DFT results

With PBEsol, we obtain for tetragonal Sc₂TeSe₃ (space group P4̄m2) (lattice fixed to that of Y₂TeSe₃) a mean nearest-neighbour (NN) spacing of 2.840 Å and a mean bond length between the Sc site and its 9 nearest neighbours of 3.054 Å.
Calculations on triclinic Mg₂AsP₇ (space group P1) (under biaxial strain of +2% in the (001) plane) with r2SCAN+D3(BJ) yield an energy difference ΔE with respect to the unstrained lattice of 5.835 meV per atom and a mean in-plane stress σ_∥ (positive = tensile) of 2.302 GPa.
With HISS, we obtain for monoclinic indium lead telluride InPbTe (space group C2/m) a density of electronic states g(E) within roughly 0.4 eV on either side of the Fermi level of 0.127 states/eV per atom.
With PBEsol, we obtain for Ba2SH2 (space group P-3m1) a Debye temperature Θ_D from the average sound velocity of 249.6 K.
Calculations on monoclinic titanium vanadium nitride Ti₂V₂N₃ (space group C2/m) with r2SCAN yield an a-axis length of 9.835 Å, a cell parameter along the b axis of 2.947 Å, a lattice parameter c of 5.050 Å, a density of 5.610 g/cc, a mean nearest-neighbour (NN) spacing of 2.016 Å and an angle β between the conventional lattice vectors a and c of 104.3 °.
With HSE06, we obtain for cubic nickel antimonide Ni₃Sb (space group Pm3̄m) a density of electronic states g(E) within roughly 0.2 eV on either side of the Fermi level of 0.660 states/eV per atom and a ⟨v_F⟩ of 4.066 10⁵ m/s.
Calculations on rhombohedral SnAs₂Se₂Te₂ (space group R3m) with rVV10 yield a ΔH_f of -0.09 eV per atom.
With HSE06, we obtain for Ni4AgSb (space group C2/m) (remark: doubtful: the k-mesh, or the interpolation on it, may be too coarse) a density of electronic states g(E) within roughly 0.2 eV on either side of the Fermi level of 0.451 states/eV per atom.
With PBEsol, we obtain for orthorhombic NbRu₃RhAl₃ intermetallic (space group Amm2) a lowest Γ-point phonon frequency excluding acoustic modes (imaginary reported as negative) of 153.5 cm-1, an EPC constant λ of 0.176 and an electron mean free path at room temperature of 14.63 nm.
With HSE06, we obtain for NiCo4Pd (space group P2/m) a density of electronic states g(E) within roughly 0.2 eV on either side of the Fermi level of 0.262 states/eV per atom, a spin polarization near the Fermi level of -21.39 % and a highest spin moment of any atom of 2.336 Bohr magnetons.
With MS-PBEl, we obtain for rhombohedral W₂CoIr₃ intermetallic (space group R3̄m) (remark: not the ground state) a magnetic moment of 0.31 μ_B/atom.
Calculations on tetragonal iron zinc germanide Fe₆ZnGe (space group P4/mmm) with LDA yield a density of electronic states g(E) within roughly 0.2 eV on either side of the Fermi level of 0.919 states/eV per atom, a spin polarization near the Fermi level of 3.47 % and a highest spin moment of any atom of 2.168 Bohr magnetons.